Calculated properties

| compound | case | method | remark | result |
|---|---|---|---|---|
| amorphous In-Ga-Zn oxide (In:Ga:Zn = 1:3:2) | O atom (bonded to 2 Ga and 1 Zn at 1.83 to 2.00 Å), defect-free, quenched sample 4 | DFT (r2SCAN) | such values missed their lab check; a learned potential made the glass | C_Q(¹⁷O) 5.66 MHz; quadrupolar asymmetry 0.32 |
| non-crystalline InGaZnO4 formed by cooling at 270 kelvin per picosecond | O atom (bonded to 1 In and 2 Ga; 2.70 Å from the defect) at interstitial H (charge -1; as H on metal; nearest metals Ga at 1.7 Å, Ga at 1.8 Å, Ga at 2.5 Å, In at 2.8 Å and Ga at 3.2 Å) | LAK on r2SCAN geometries | such values missed their lab check; a learned potential made the glass; usually not the lowest form at this charge; includes a lasting rearrangement of the glass | C_Q(¹⁷O) 4.94 MHz |
| amorphous 2:2:1 indium-gallium-zinc oxide | O atom (bonded to 2 Ga and 2 Zn; to 2 Ga and 1 Zn without the defect; 3.54 Å from the defect) at interstitial H (charge -1; as a hydroxyl; nearest metals In at 2.5 Å, Zn at 2.5 Å, In at 2.9 Å, Zn at 3.0 Å and In at 3.2 Å) | LAK on r2SCAN geometries | such values missed their lab check; a learned potential made the glass; metals trap two of the electrons, and in HSE06 such forms are almost never as stable as charge +1; includes a lasting rearrangement of the glass; the sign means little, as η is near 1 | C_Q(¹⁷O) -1.66 MHz |
| amorphous 3:1:1 indium-gallium-zinc oxide | O atom (bonded to 4 In and 1 Zn; 3.76 Å from the defect) at interstitial H (charge -1; as a hydroxyl; nearest metals Zn at 2.3 Å, Zn at 2.4 Å, Ga at 2.5 Å, Ga at 2.6 Å and In at 2.6 Å) | HSE06 on r2SCAN geometries | such values missed their lab check; a learned potential made the glass; it may ionize in a larger cell; metals trap two of the electrons, and in HSE06 such forms are almost never as stable as charge +1 | C_Q(¹⁷O) -2.65 MHz |